First-principles data

1. clean Ge(111)-2×2 with adatoms, reaction Ga(C2H5)3(g) → Ga(C2H5)2* + C2H5* (dissociative adsorption; Ga(C2H5)2 goes to the Ge rest atom and C2H5 to the Ge adatom) at an adatom and the nearest rest atom (bare Ge and bare Ge), 1.66 nm² cell: r²SCAN+rVV10 length of the new Ga-Ge bond in the product 2.44 Å, length of the new C-Ge bond in the product 1.99 Å